DFT results

Calculations on the reaction Ru(cymene)(tmm)(g) + 19 O2(g) → Ru(s) + 14 CO2(g) + 10 H2O(g) (cymene: p-cymene, tmm: trimethylenemethane) with optB88-vdW//rev-vdW-DF2 (remark: this method missed its lab check, putting depositions too far uphill) yield an electronic energy change of the reaction, ΔE of -78.74 eV, a Gibbs free energy of reaction at 200 °C and 1 bar partial pressure of each gas of -80.68 eV, a Gibbs free energy of reaction at 300 °C and 1 bar partial pressure of each gas of -81.18 eV and a Gibbs free energy of reaction at 400 °C and 1 bar partial pressure of each gas of -81.68 eV.